Computed values

Task: estimate the LAK with a full core hole on r²SCAN geometries result for the O atom (of those within 4 Å) whose 1s level changes most at an O vacancy (charge +2) in amorphous InGaZnO4 (remark: such values missed their lab check; a learned potential made the glass; some sites include a lasting rearrangement of the glass).
Answer: mean E_onset at the O K edge (3 sites bonded to 1 In + 2 Zn, threshold 0.25 Mb, broadening 1 eV, calibrated to expt. ZnO peak) 531.44 eV, 64-site mean of the normalised first moment M1/M0 of the O K-edge XAS (528–548 eV integration window, 1 eV broadening, calibrated against the measured ZnO peak) 538.42 eV, O K-edge NEXAFS centroid position over 528–548 eV, lowest among 64 sites, after broadening by 1 eV and aligning to the peak measured for ZnO 537.91 eV, O K-edge absorption centroid (528–548 eV, 1 eV broadening, calibrated to the measured ZnO peak, maximum over 64 sites) 539.00 eV, 1σ spread of the O K-edge absorption centroid over 64 sites 0.26 eV and site-averaged O K-edge NEXAFS centroid for the 3 atoms with a first coordination shell of 2 Ga and 2 Zn (528–548 eV window, 1 eV broadening, calibrated to the experimental peak position of ZnO) 538.67 eV

Task: estimate the PBEsol result for the band of the antisymmetric C-H stretch of CH3 bonded to Si (4 modes per cell) at the reacting site after the step N-H* + SiMe2(NMe2)2 → N-SiMe2(NMe2)* + HNMe2 on β-Si3N4(0001) with 6.0 NH2/nm² and 6.0 NH/nm² (1.5 nm² cell) (remark: not checked against measurements; the product may have lower forms; rough, from few k-points).
Answer: infrared intensity per cell, sum of the two in-plane polarizations 27 km/mol